* am-Al2O3 with a surface OH concentration of 7.2 per nm², surface Al atom (bonded to 5 O, and to O of the adsorbate; 1.9 Å below the adsorbate-free surface's top heavy atom) beside intact adsorbed acetylacetone (enol), coverage 0.90 per nm²: r²SCAN+rVV10 (remark: one small patch, and a learned potential made the glass; the surface is metastable, as it has a lower form) shortest Al-O bond distance 1.83 angstrom, longest Al-O bond distance 2.14 angstrom, interatomic distance of the Al-O bond (substrate to adsorbate) 1.96 angstrom